Computed values

Sm2(O2)(SeO3)2·2H2O (P21/c) by r²SCAN+rVV10 (remark: 4f moments left out) → net magnetic moment 0.00 μB/atom
ScH2Br (P2_1/c, no. 14) by DFT-r2SCAN → formation energy -1.00 eV/atom